Simulation summary

melt-quenched amorphous MoSiP (atomic ratio Mo:Si:P = 57:18:25) was studied in r2SCAN (remark: a learned potential made the glass), where its mass per unit volume equals 7.588 g cm⁻³, its mean coordination number ⟨r⟩ equals 10.8, its mean bond length ⟨d⟩ equals 2.735 angstrom and its energy of formation from the elements equals -0.232 eV atom⁻¹.
Within r2SCAN, melt-quenched amorphous Zr–Nb–Al–O (19 at.% Zr, 8.5 at.% Nb, 5.2 at.% Al and 67.2 at.% O) (remark: a learned potential made the glass) is found to have a total dielectric constant (electronic + ionic) of 20.3.
amorphous Al70Ta21Si9 oxide was studied in HSE06 (remark: a learned potential made the glass), where its calculated E_gap (incl. tail states) equals 5.21 eV.
Within r2SCAN with HSE06's shift, melt-quenched amorphous Ta–La–O (20.1 at.% Ta, 11.8 at.% La and 68.1 at.% O) (remark: a learned potential made the glass) is found to have a calculated Tauc band gap of 4.96 eV and a n(633 nm) of 2.082.
amorphous Ta69Si21Pb10 oxide was studied in r2SCAN (remark: a learned potential made the glass), where its total dielectric constant (electronic + ionic) equals 14.9.
melt-quenched amorphous GeSiTeSe (atomic ratio Ge:Si:Te:Se = 15:30:39:16) was studied in r2SCAN with HSE06's shift (remark: a learned potential made the glass), where its n(1550 nm) equals 3.076.
Within r2SCAN, melt-quenched amorphous Si–Al–O–N (24.7 at.% Si, 17.2 at.% Al, 23.8 at.% O and 34.3 at.% N) (remark: a learned potential made the glass) is found to have a total dielectric constant (electronic + ionic) of 8.56.
Within r2SCAN, a-Cu2NiB (remark: a learned potential made the glass) is found to have a mass per unit volume of 8.128 g cm⁻³, a mean coordination number ⟨r⟩ of 11.6, a mean bond length ⟨d⟩ of 2.394 angstrom and an energy of formation from the elements of 0.0496 eV atom⁻¹.
amorphous In69Mg26W5 oxide was studied in r2SCAN (remark: a learned potential made the glass), where its total dielectric constant (electronic + ionic) equals 16.7.
Within r2SCAN, melt-quenched amorphous Al–Si–O–N (20 at.% Al, 19.3 at.% Si, 44.9 at.% O and 15.8 at.% N) (remark: a learned potential made the glass) is found to have a total dielectric constant (electronic + ionic) of 7.17.
amorphous Al76Ba14Hf10 oxide was studied in r2SCAN+rVV10 (remark: a learned potential made the glass), where its mass per unit volume equals 4.278 g cm⁻³, its Young's modulus (Y) equals 119 GPa, its average coordination number of the cations equals 5.08, its mean bond length ⟨d⟩ equals 2.069 angstrom and its energy of formation from the elements equals -3.32 eV atom⁻¹.
Within r2SCAN, melt-quenched amorphous Ta–Si–O (23.5 at.% Ta, 5.9 at.% Si and 70.6 at.% O) (remark: a learned potential made the glass) is found to have a total dielectric constant (electronic + ionic) of 15.8.
a-FeZrTaB (atomic ratio Fe:Zr:Ta:B = 55:18:7:20) was studied in r2SCAN (remark: a learned potential made the glass), where its mass per unit volume equals 8.013 g cm⁻³, its mean coordination number ⟨r⟩ equals 11.9, its mean bond length ⟨d⟩ equals 2.622 angstrom and its energy of formation from the elements equals -0.0483 eV atom⁻¹.
Within r2SCAN+rVV10, amorphous Y94Nb6 oxide (remark: a learned potential made the glass) is found to have a mass per unit volume of 5.096 g cm⁻³, a Young's modulus (Y) of 120 GPa, an average coordination number of the cations of 6.14, a mean bond length ⟨d⟩ of 2.269 angstrom and an energy of formation from the elements of -3.76 eV atom⁻¹.
Within r2SCAN+rVV10, melt-quenched amorphous BCN:H (18 at.% B, 47 at.% C, 14 at.% N and 21 at.% H, mass density 2.766 g cm⁻³) (remark: a learned potential made the glass) is found to have a Young's modulus (Y) of 443 GPa, a mean coordination number ⟨r⟩ of 3.64, a mean bond length ⟨d⟩ of 1.519 angstrom, an energy of formation from the elements of 0.138 eV atom⁻¹ and a pressure P of 23 GPa.
amorphous Ti45Zn31Ba15Ta9 oxide was studied in r2SCAN+rVV10 (remark: a learned potential made the glass), where its mass per unit volume equals 5.184 g cm⁻³, its Young's modulus (Y) equals 90.4 GPa, its average coordination number of the cations equals 5.63, its mean bond length ⟨d⟩ equals 2.153 angstrom and its energy of formation from the elements equals -2.90 eV atom⁻¹.
amorphous Ge25Sb20As18S37 was studied in r2SCAN with HSE06's shift (remark: a learned potential made the glass), where its n(1550 nm) equals 3.801.
melt-quenched amorphous Zr–Sc–Ta–Mg–O (15.6 at.% Zr, 10.1 at.% Sc, 6.6 at.% Ta, 2.4 at.% Mg and 65.3 at.% O) was studied in r2SCAN with HSE06's shift (remark: a learned potential made the glass), where its calculated Tauc band gap equals 5.02 eV and its n(633 nm) equals 2.135.
Within r2SCAN, melt-quenched amorphous Al–Hf–Si–O–N (14.4 at.% Al, 14 at.% Hf, 10.5 at.% Si, 42.8 at.% O and 18.4 at.% N) (remark: a learned potential made the glass) is found to have a total dielectric constant (electronic + ionic) of 11.9.
melt-quenched amorphous Hf–Zn–Sn–Ga–O (11.4 at.% Hf, 10.2 at.% Zn, 9.5 at.% Sn, 6.8 at.% Ga and 62.1 at.% O) was studied in r2SCAN (remark: a learned potential made the glass), where its total dielectric constant (electronic + ionic) equals 15.5.
amorphous Zr35Hf34Lu31 oxynitride with 49% N was studied in r2SCAN+rVV10 (remark: a learned potential made the glass), where its mass per unit volume equals 8.403 g cm⁻³, its Young's modulus (Y) equals 149 GPa, its average coordination number of the cations equals 5.76, its mean bond length ⟨d⟩ equals 2.185 angstrom and its energy of formation from the elements equals -2.71 eV atom⁻¹.
melt-quenched amorphous In–Mg–Zn–Ga–O (15.3 at.% In, 13.5 at.% Mg, 11.2 at.% Zn, 4.9 at.% Ga and 55.1 at.% O) was studied in r2SCAN with HSE06's shift (remark: a learned potential made the glass), where its n(633 nm) equals 1.971.
Within a learned potential, melt-quenched amorphous Si–Al–O–N (24 at.% Si, 16 at.% Al, 36 at.% O and 24 at.% N) is found to have a density (d) of 2.783 g cm⁻³, a number of atoms per unit volume of 83.04 atoms/nm³ and an average coordination number of the cations of 4.082.
amorphous Sb36Se50S14 was studied in r2SCAN (remark: a learned potential made the glass), where its total dielectric constant (electronic + ionic) equals 22.9.